crystal, system, method, remark, calculated mean E − E_VBM of the second-lowest majority-spin Mo d level in the gap [eV], calculated bottom of the second-lowest majority-spin Mo d level in the gap (above the valence band edge) [eV], calculated top of the second-lowest majority-spin Mo d level in the gap (above the valence band edge) [eV], occupancy of the second-lowest-lying majority-spin Mo d gap state [%], share on Mo of the second-lowest majority-spin Mo d level in the gap [%]
Mo-doped rutile GeO2 (P42/mnm) with 2.08% of the Ge sites substituted (7.5×10²⁰ cm⁻³), "neutral dopants in a periodic supercell, undoped r2SCAN lattice parameters, without SOC", TASK on r2SCAN geometries, not checked against measurements, 2.25, 2.25, 2.26, 100, 71